Calculated properties

orthorhombic Ge₇Pb (Pmm2) / PBE / ΔH_f 0.09 eV atom⁻¹
monoclinic CdPbS₂ (Cm), at 1.5 GPa / r2SCAN+rVV10 / a-axis lattice constant 11.57 Å / b 3.887 Å / lattice constant c 4.077 Å / crystallographic density D_x 6.950 g/cm³ / average distance from each atom to its closest neighbor 2.671 Å / min. Pb–1NN distance 2.825 Å
SSeSn, two-dimensional structure / PBE (remark: doubtful) / EA 5.80 eV
VMoCl4 (P2/m) / rev-vdW-DF2 / cell volume per atom 19.1 A^3/atom
monoclinic cobalt dichloride (C2/m) / LDA / maximum atom-resolved spin moment 2.396 μB; vs measured: CoCl2 (rhombohedral, R-3m): ordered moment 3.1 μB (for Co, neutron diffraction)
WMoN2 (P63/mmc), +3% biaxial strain in the (0001) plane / r2SCAN / a-axis lattice constant 2.938 Å / lattice constant c 11.30 Å / crystallographic density D_x 12.10 g/cm³ / average distance from each atom to its closest neighbor 2.184 Å / min. W–1NN distance 2.159 Å / longest W bond length in the first coordination shell 2.159 Å
CuPt-ordered AsGa₂P / PBE / ΔH_f -0.38 eV atom⁻¹
hexagonal tungsten disilicide (P6₂22), +1.6% biaxial strain in the (0001) plane / HSEsol / calculated band gap E_g 0.43 eV; vs measured: WSi2 (hexagonal, P6222): band gap 0.4 eV (film, from temperature dependence of resistivity, resistivity versus temperature)
cubic MgO₆Pb₂Te, +0.75% biaxial strain in the (001) plane / AM05 / conduction-band effective mass 0.47 m_e
monoclinic GeSi₇ (Pm), +1.5% shear strain between [010] and [100] / PET-OMat-S (machine-learned potential) (remark: without LO-TO splitting) / maximum zone-center phonon frequency (no LO-TO splitting) 495 cm^-1
tetragonal InLu₂N₄Sc (I-4m2) / PBEsol / calculated band gap E_g 0.54 eV
trigonal Cu₂GaO₄Sc (P-3m1) / r2SCAN / cell volume per atom 11.8 A^3/atom
monoclinic AlLa₂O₆Y (C2/m) / PBEsol / conduction-band effective mass 1.15 m_e
orthorhombic Cu₅NiSn₂ (Amm2), at 2.5 GPa / PBEsol / longest Cu bond length in the first coordination shell 2.891 Å / volume strain ε_V -1.733 %
rhombohedral nickel dichloride (R-3m), on the lattice of NiBr2 / LDA / wavenumber of the lowest-lying optical phonon at the Brillouin zone centre (negative if imaginary) 169.7 cm^-1
gallium(II) telluride, two-dimensional structure / r2SCAN / EA 3.70 eV
orthorhombic CdCu₃ (Pmmm) / RPBE / density of states within about 0.2 eV of the Fermi energy 0.297 states/eV per atom / mean Fermi velocity ⟨v_F⟩ 10.70 10⁵ m/s
orthorhombic Mo₃N₂Ti (Imm2), +2% biaxial strain in the (001) plane / LDA / cell volume per atom 11.8 A^3/atom
trigonal Hg₃STe₂ (P3m1), +0.75% uniaxial strain along [0001] / HSE06 / calculated band gap E_g 0.00 eV
tetragonal F₇GeTl₃ (P4/mbm), +1.6% biaxial strain in the (001) plane, other dimensions held / r2SCAN / conduction-band effective mass 0.51 m_e
tetragonal AlZr₂ (I4/mcm), -1% biaxial strain in the (001) plane / r2SCAN / lattice strain perpendicular to the (001) planes 0.918 %
trigonal Ag₂Sn₃ (P-3m1), -1% uniaxial strain along [11-20] / PBE (remark: doubtful) / strain energy E_s 0.304 meV/atom
monoclinic B₄CuFe₂Pt (Pm) / PBEsol / crystallographic density D_x 9.963 g/cm³ / average distance from each atom to its closest neighbor 1.963 Å / a-axis lattice constant 4.031 Å / b 3.049 Å / lattice constant c 5.621 Å / ∠(a, c) of the conventional cell 93.83 °
monoclinic AsIn₃PSb (Cm) / PBEsol / ΔH_f -0.14 eV atom⁻¹